Compound; Space group; System; Method; Remark; Result
orthorhombic HfMoGe; Pnma; -; LDA; -; electronic DOS in a window of about ±0.4 eV centered on the Fermi energy 0.472 states/eV per atom
orthorhombic Co4Al13; Pnnm; -; HSE; -; electronic DOS in a window of about ±0.4 eV centered on the Fermi energy 0.229 states/eV per atom
In6GaAs2Sb5; Cm; -; SOGGA; -; calculated E_gap (HOMO-LUMO) 0.000 eV
rhombohedral Pt3TeS4Se; R3; isolated sheet, 2 monolayers; HSE06+D3; -; "⟨d_NN⟩ 2.413 angstrom; z_max − z_min of the atomic positions 8.032 angstrom; average interlayer spacing 5.337 angstrom"
double perovskite Sr2GdRuO6; -; neutral Sr_Ru, supercell size: 40 atoms; HISS; not the ground state; "calculated maximum gap around the Fermi energy 1.035 eV; calculated E_gap (HOMO-LUMO) 0.017 eV; total magnetic moment per cell 34 μ_B; largest local magnetic moment (spin contribution) 6.861 μ_B"
YB2C; Pbam; (100) surface, 10.0 Å film; HSE; -; work function φ 2.98 eV
triclinic Na2In2AsP; P-1; -; r²SCAN; -; "speed of sound (shear waves, polycrystal) 1.984 km s⁻¹; Debye temperature from elastic wave velocities 222.4 K"
monoclinic PbCdBr2I2; C2/m; isolated sheet, 2 monolayers; HSE06+D3(BJ); doubtful; conduction-band effective mass 0.37 m₀
tetragonal V4MoPt5; P4/mmm; -; HSE; -; electronic DOS in a window of about ±0.4 eV centered on the Fermi energy 0.479 states/eV per atom
monoclinic Ge2VF8; C2/m; -; r2SCAN+D3(BJ); -; largest local magnetic moment (spin contribution) 0.835 μ_B
trigonal PdPtSb2; P-3m1; (10-10) surface plane, 10.7 Å slab; GGA-PBEsol; -; γ_surf 0.79 J m⁻²
LaIn2BiTe4; P2/m; Ti substituting for Bi, 1 in 4; PET-OMat-S (machine-learned potential); -; substitutional energy -0.62 eV